Computed values

Q: What does harmonic transition-state theory on r2SCAN+rVV10//rev-vdW-DF2 give for the reaction SiC* → C* + Si* on Si-terminated PtSi(011) (axes b < a < c) (remark: the same calculation in rev-vdW-DF2 missed its lab check on barriers)?
A: The log10 k_fwd (s⁻¹) at 200 °C is 0.2, the log10 k_fwd (s⁻¹) at 300 °C is 2.5, the log10 k_fwd (s⁻¹) at 400 °C is 4.1 and the common logarithm of the rate constant of the back reaction in s⁻¹ per site, at 300 °C and unit coverages is 7.4.

Q: What does DFT-HSE06 give for Cl on O's site in amorphous In-Ga-Zn oxide (In:Ga:Zn = 1:3:6) (at an O site originally bonded to Ga at 1.83 Å, Zn at 2.04 Å, In at 2.13 Å) (remark: a learned potential made the glass; not checked against measurements; one site in one model)?
A: The ΔE for filling V_O with ½Cl₂ (q = 0 → +1, EF = E_CBM, negative if favorable) is -2.47 eV and the ΔE for filling V_O with ½Cl₂ (q = +2 → +1, EF = E_CBM, negative if favorable) is -2.43 eV.